| formula | space group | theory | average volume per atom [A^3/atom] |
|---|---|---|---|
| orthorhombic MoW2S9 | Cmmm, orthorhombic | PET-OMAD-S (machine-learned potential) | 27.0 |